First-principles data

## monoclinic iridium(IV) selenide (C2/m)
rSCAN results
remark: doubtful: it includes the strain energy of another functional's geometry
formation energy from the elements: -0.4 eV/atom

## monoclinic TiZrSrBaO6 (Pm)
DFT-PBE results
formation energy from the elements: -3.2 eV/atom

## C40 NbSi2 (P6222)
DFT-PBEsol results
formation energy from the elements: -0.7 eV/atom
experimental value: formation enthalpy -32.1 kcal/mol (298 K)

## rhombohedral GeBi2SeTe3 (R3m), two-dimensional (2D) nanosheet, 1L
vdW-DF-C09 results
formation energy from the elements: -0.2 eV/atom

## alpha-gallium sesquioxide (R-3c)
DFT-PBE results
remark: doubtful: it includes the strain energy of another functional's geometry
formation energy from the elements: -1.8 eV/atom
experimental value: Ga2O3 (monoclinic, C2/m): formation enthalpy -2.2576 eV/atom (298 K)

## monoclinic Al3Cu4 (C2/m)
PET-OMAD-S (machine-learned potential) results
formation energy from the elements: -0.2 eV/atom

## Mo2WFe3Ge2 (Pmm2)
DFT-PBEsol results
remark: doubtful: it includes the strain energy of another functional's geometry
formation energy from the elements: 0.1 eV/atom

## tetragonal Zr3HfO8 (I-42m)
DFT-PBEsol results
remark: doubtful: it includes the strain energy of another functional's geometry
formation energy from the elements: -3.5 eV/atom

## orthorhombic Si2CGe (Pmn21)
DFT (LDA) results
remark: doubtful: it includes the strain energy of another functional's geometry
formation energy from the elements: 0.2 eV/atom

## tetragonal IrLaP (I41md)
DFT (r2SCAN) results
remark: doubtful: it includes the strain energy of another functional's geometry
formation energy from the elements: -1.3 eV/atom

## monoclinic Ga3InSe4 (Cm)
DFT (LDA) results
remark: doubtful: it includes the strain energy of another functional's geometry
formation energy from the elements: -0.5 eV/atom

## hexagonal trisodium phosphide (P63/mmc)
DFT-PBEsol results
formation energy from the elements: -0.3 eV/atom
experimental value: formation enthalpy -32 kcal/mol (Na3As type)

## C54 titanium digermanide (Fddd)
DFT (r2SCAN) results
formation energy from the elements: -0.4 eV/atom

## tetragonal Nb3C2 (P4/mbm)
SCAN results
remark: doubtful: it includes the strain energy of another functional's geometry
formation energy from the elements: -0.3 eV/atom

## orthorhombic TiZrHfN3 (Imm2)
DFT (r2SCAN) results
formation energy from the elements: -1.9 eV/atom

## orthorhombic Zn5SSe3Te (Imm2)
DFT-PBE results
remark: doubtful: it includes the strain energy of another functional's geometry
formation energy from the elements: -0.6 eV/atom

## AuSbTe2 (R3m)
MACE-MPA-0 (machine-learned potential) results
formation energy from the elements: -0.1 eV/atom

## monoclinic PdPtGeSi (Pm)
DFT-PBEsol results
formation energy from the elements: -0.6 eV/atom

## Zr2PtZn (P4mm)
DFT-PBEsol results
formation energy from the elements: -0.6 eV/atom

## hexagonal hafnium(IV) selenide (P63/mmc)
DFT-PBE results
remark: doubtful: it includes the strain energy of another functional's geometry
formation energy from the elements: -1.1 eV/atom

## MgZnIn4O8 (F-43m)
rSCAN results
remark: doubtful: it includes the strain energy of another functional's geometry
formation energy from the elements: -1.9 eV/atom

## ilmenite magnesium titanium trioxide
r²SCAN+rVV10 results
formation energy from the elements: -3.3 eV/atom
experimental value: formation enthalpy -1573 kJ/mol (geikielite, rhombohedral, 298 K)

## monoclinic SnZrHfSe6 (Cm)
DFT (LDA) results
remark: doubtful: it includes the strain energy of another functional's geometry
formation energy from the elements: -1.0 eV/atom

## monoclinic TiGeSi (C2/c)
PET-OMAD-S (machine-learned potential) results
formation energy from the elements: -0.6 eV/atom